Calculated properties

DFT-PBEsol gives Ti4CoNiCu2 (P4mm) (+3.6% biaxial strain in the (110) plane) a total magnetic moment per atom of 0.1 μB/atom. DFT-PBEsol predicts that monoclinic Hf2NbVN4 (C2/m, no. 12) (+1.6% uniaxial strain along [010], other dimensions held) has a total magnetic moment per atom of 0.1 μB/atom. DFT-PBEsol gives cubic MnCr2O4 (F-43m, no. 216) (+2% biaxial strain in the (001) plane) a total magnetic moment per atom of 0.9 μB/atom. In experiments on unstrained MnCr2O4 (phase not stated), the saturation moment per atom is 0.171 μB (4.2 K, measured at 10 kOe). DFT-PBE predicts that monoclinic CoAu2Cu3 (P2/m, no. 10) has a total magnetic moment per atom of 0.3 μB/atom. DFT (LDA) predicts that rhombohedral CoNi3 (R-3m, no. 166) (+1.5% biaxial strain in the (0001) plane) has a total magnetic moment per atom of 0.8 μB/atom. When unstrained Co0.25Ni0.75 (alloy, Fm-3m) is measured, the saturation moment per atom is 0.89 μB. DFT (LDA) predicts that a freestanding sheet of HfVSe4 (+2% biaxial strain in its plane) has a total magnetic moment per atom of 0.2 μB/atom. DFT-r2SCAN gives a freestanding sheet of VOBr (+4% biaxial strain in its plane) a total magnetic moment per atom of 0.7 μB/atom. PBE+D3(BJ) predicts that trigonal Mo3ReS7Se (P3m1, no. 156) (-1% biaxial strain in the (0001) plane) has a total magnetic moment per atom of 0.0 μB/atom. DFT-r2SCAN gives tetragonal CaMnBi2 (P4/nmm, no. 129) (remark: not the ground state) a total magnetic moment per atom of 1.0 μB/atom. rev-vdW-DF2 predicts that trigonal Co3Ni2Ag (P-3m1, no. 164) (on the lattice of Co3Ni2Cu) has a total magnetic moment per atom of 1.0 μB/atom. DFT (LDA) gives tetragonal CuFe7C2 (P4/mmm, no. 123) (-1.5% biaxial strain in the (001) plane) a total magnetic moment per atom of 1.3 μB/atom. DFT-r2SCAN gives hexagonal Cs6NiCdO2 (P-6m2, no. 187) (-1.5% biaxial strain in the (10-10) plane) a total magnetic moment per atom of 0.0 μB/atom. r2SCAN+rVV10 predicts that Co (Fm-3m) has a total magnetic moment per atom of 1.8 μB/atom. Experiment gives it a saturation moment per atom of 1.75 μB (fcc). rVV10 predicts that monoclinic VSnAs2Cl2 (P2/m, no. 10) (at 2 GPa) has a total magnetic moment per atom of 0.1 μB/atom. PBE+U predicts that tetragonal K2NiO2 (I4/mmm, no. 139) has a total magnetic moment per atom of 0.4 μB/atom. mBJ gives rhombohedral ScLaBiFeO6 (R3, no. 146) (+0.8% biaxial strain in the (0001) plane) a total magnetic moment per atom of 0.5 μB/atom. r2SCAN+rVV10 predicts that a freestanding sheet of VSe2 has a total magnetic moment per atom of 0.4 μB/atom. DFT-r2SCAN predicts that monoclinic CuCr2F7 (C2/c, no. 15) has a total magnetic moment per atom of 0.0 μB/atom. DFT-r2SCAN predicts that monoclinic FeTlOF3 (P21, no. 4) has a total magnetic moment per atom of 0.0 μB/atom. DFT (LDA) predicts that MnCoNi6 (C2/m) has a total magnetic moment per atom of 1.0 μB/atom. optB86b-vdW+U predicts that monoclinic H2NiO2 (C2/m, no. 12) has a total magnetic moment per atom of 0.0 μB/atom. DFT (LDA) gives NiAs-type CrSb (P63/mmc) (spins ferromagnetic) a total magnetic moment per atom of 1.2 μB/atom. DFT-r2SCAN predicts that Ca2ScMnO5 (Ima2) has a total magnetic moment per atom of 0.4 μB/atom. DFT-r2SCAN gives tetragonal Rb3KCr2F12 (P-4m2, no. 115) a total magnetic moment per atom of 0.2 μB/atom.